DFT results

| compound | space group | theory | remark | result |
|---|---|---|---|---|
| orthorhombic HfTaAl | No. 46 | rev-vdW-DF2 | doubtful: it includes the strain energy of another functional's geometry | ΔEf -0.21 eV per atom |
| hexagonal SrRhP | No. 187 | MACE-MPA-0 (machine-learned potential) | - | ΔEf -0.96 eV per atom |
| rhombohedral Pb5S2Se3 | No. 160 | hybrid DFT (HSE06) | - | calculated lowest direct band-gap energy E_dir 1.956 eV; mh* (harmonic average over directions) 0.663 m0 |
| cubic Ta3Pd | No. 223 | DFT (LDA) | - | minimum optical phonon frequency ω_min at the Γ point (imaginary modes negative) 87.19 1/cm |
| TiPt2S3Se3 | P3m1 | PBEsol+DMFT | - | largest long-lived d-shell local moment in the paramagnetic state 0.016 μB; maximum short-time (τ = 0) d-shell moment 1.445 μB |
| rhombohedral KLi2Sb | No. 166 | HSE12 | - | calculated band gap 1.37 eV |
| hexagonal HfS | No. 194 | DFT-PBEsol | - | density of states N(E) averaged over approximately EF ± 0.2 eV 0.291 states/eV per atom; average band velocity magnitude at EF 5.033 10⁵ m/s |
| monoclinic In2GaAlP3Bi | No. 8 | DFT (r2SCAN) | - | cell volume per atom 25.6 A^3/atom |
| orthorhombic BaSrSc4S4Se4 | No. 21 | vdW-DF3-opt1 | - | ΔEf -1.85 eV per atom |
| SiAsS | P-1 | HSE06+D3 | - | minimum optical phonon frequency ω_min at the Γ point (imaginary modes negative) 114.4 1/cm |
| monoclinic SrCa2PbTeSe3 | No. 6 | DFT (r2SCAN) | - | direction-averaged optical dielectric constant 6.460; zero-frequency electronic refractive index (directional average) 2.542 |
| Au7Si | Fm-3m | DFT-PBEsol | - | density of states N(E) averaged over approximately EF ± 0.2 eV 0.297 states/eV per atom; Hill shear modulus 17.36 GPa; VRH Young's modulus 50.30 GPa; second-order elastic constant C11 177.0 GPa; second-order elastic constant C12 155.3 GPa; second-order elastic constant C44 23.85 GPa |